First-principles data

Calculations on SrZnNi(PO4)2 (space group P-1) with r2SCAN+U yield a maximum sphere-projected spin moment of 1.71 Bohr magnetons.
With r2SCAN+rVV10, we obtain for CaZn3Sb3 (space group P6_3/m, hexagonal) a R(450 nm) of 42 %, a R(550 nm) of 37 %, a R(633 nm) of 32 % and a R(650 nm) of 31 %.
Calculations on YPt2Si2 (space group I4/mmm, tetragonal) with r²SCAN yield a bare intraband plasma frequency ħω_p of 5.20 eV, an unscreened plasma energy (minimum over polarisation directions) of 4.78 eV, a −ε1/ε2 at 633 nm of 0.23, a solar energy absorption of an opaque layer of 41 %, a T_vis of a 10 nm film of 34 % and an average interband ε₂ between 800 and 2500 nm of 30.
Calculations on Ba5SrAu3 (space group P2/m, monoclinic) with r²SCAN yield a ⟨q_Bader⟩(Ba) of 0.96 e, a ⟨q_Bader⟩(Sr) of 0.99 e and a ⟨q_Bader⟩(Au) of -1.93 e.
Calculations on Mg5NiPd2In2 (space group P4/mbm, tetragonal) with r²SCAN yield a Drude plasma energy ħΩ_p of 5.35 eV, a vF,rms of 8.19 ×10⁵ m/s, a ρ·λ of 15.0 ×10⁻¹⁶ Ω m², an ωp,min of 5.31 eV, a largest intraband plasma frequency of 5.37 eV and a product of resistivity and electron mean free path along the most favourable axis of 14.1 ×10⁻¹⁶ Ω m².
With r2SCAN+rVV10, we obtain for BaBi2Se4 (space group Cmcm, orthorhombic) an electric field gradient (EFG) Vzz at barium nuclei of 7.38 ×10²¹ V/m², a Ba quadrupolar asymmetry parameter ηQ of 0.03, a Ba quadrupolar coupling constant CQ (absolute value) of 42.1 MHz, a highest NQR transition frequency for Ba of 21.1 MHz, an electric field gradient (EFG) Vzz at bismuth nuclei of -13.9 ×10²¹ V/m² and a Bi quadrupolar asymmetry parameter ηQ of 0.09.
Calculations on K2Ni(NO3)4 (space group Cc) with r2SCAN+U yield an enthalpy of formation of -0.90 eV atom⁻¹.
Calculations on Sr3Cu2Al9 (space group Immm, orthorhombic) with r²SCAN yield a mean Bader basin volume V_Bader of Sr of 18.6 Å³, a mean Bader basin volume V_Bader of Cu of 21.9 Å³ and a mean Bader basin volume V_Bader of Al of 21.3 Å³.
Calculations on Y3ScNi8 (space group R3m) with r²SCAN yield a CIELAB lightness of 83, a CIELAB red-green coordinate a* of 2, a colour coordinate b* of 6 and a chroma C* of 6.
Calculations on La3Pd2Ga9 (space group Immm, orthorhombic) with r²SCAN yield a bare intraband plasma frequency ħω_p of 2.94 eV, an unscreened plasma energy (minimum over polarisation directions) of 2.66 eV, an energy of the lowest plasmon mode of 13.62 eV, a solar energy absorption of an opaque layer of 40 %, a T_vis of a 10 nm film of 17 % and a hyperbolic window width of 0.00 eV.
With r²SCAN, we obtain for NpAu2Si2 (space group I4/mmm, tetragonal) a 400–700 nm absorption cross section per volume of a sphere in water in the small-particle limit of 14 μm²/μm³ and a 700–1350 nm absorption cross section per volume of a sphere in water in the small-particle limit of 5.4 μm²/μm³.
Calculations on NbCr3Ga2C2 (space group P3m1, trigonal) with r²SCAN yield an imaginary part of the interband dielectric function at 3 eV of 16 and an imaginary part of the interband dielectric function at 5 eV of 13.
Calculations on Ca3OTe2 (space group C2/c, monoclinic) with r2SCAN+rVV10 yield an effective mass of electrons at an angle of 23° to the normal of the (100) plane of 0.59 m₀, an effective electron mass m*e (∥ [10−1]) of 0.94 m₀ and a me* along b of 3.1 m₀.
With r2SCAN shifted to the HSE06 gap, we obtain for NaBiWMoO8 (space group I-4, tetragonal) a no(589 nm) of 2.30 and a refractive index for 589 nm light polarised parallel to the c-axis of 2.23.
Calculations on MgMnCu4In2 (space group P4/mmm, tetragonal) with r²SCAN yield a minimum copper–indium bond distance d_min of 2.67 Å, a minimum manganese–copper bond distance d_min of 2.67 Å and a minimum magnesium–copper bond distance d_min of 2.74 Å.
Calculations on C6H10N8O8Zn3 (space group P21/c) with r2SCAN+rVV10 yield a bulk elastic modulus of 28 GPa.
With r2SCAN+U, we obtain for CaFe2(HPO4)(PO4)2 (space group P2_1/c, monoclinic) a valence-band separation Ev1 − Ev2 within the VBM spin channel of 0.00 eV.
Calculations on C16H36I8N4O4Pb3 (space group P-1) with r2SCAN+rVV10 yield an average electron effective mass of 5.90 m₀.
With r2SCAN+rVV10, we obtain for AgOs2F12 (space group P-1, triclinic) a ρλ product along the least favorable axis of 402 ×10⁻¹⁶ Ω m² and a spin polarisation of the current of 100 %.
Calculations on Sr6CuAu2 (space group Pnnm) with r²SCAN yield a mean Bader basin volume V_Bader of Sr of 32.5 Å³, a mean Bader basin volume V_Bader of Cu of 54.8 Å³ and a mean Bader basin volume V_Bader of Au of 61.3 Å³.
With r²SCAN, we obtain for ZrNiAl (space group P-62m, hexagonal) an average interband ε₂ between 800 and 2500 nm of 31.
With r2SCAN+rVV10 shifted to the HSE06 gap, we obtain for PaHTe2 (space group R3m, rhombohedral) a n∞ of 3.38, an ion-clamped dielectric constant of 11.4, a refractive index at a wavelength of 589 nm of 5.39, a long-wavelength Δn of 0.179, a double refraction for 589 nm light of 1.385 and a direct absorption edge (α = 1 μm⁻¹) of 1.85 eV.
With r2SCAN+rVV10, we obtain for CsNbS3 (space group P2_1/m, monoclinic) an energy above the convex hull of 8 meV/atom, a cohesive energy (E_coh) of 4.68 eV atom⁻¹ and a ρ of 3.71 g/cm³.
Calculations on C16H16N6O8 (space group C2) with r2SCAN+rVV10 yield an average electron effective mass of 2.00 m₀.